CoPSe (Pca21), (100) surface, 11.0 Å film
functional: TM
electron affinity: 4.86 eV

AuAgIr2Ti8 (I4/mmm, no. 139)
functional: r2SCAN meta-GGA
calculated band gap: 0.00 eV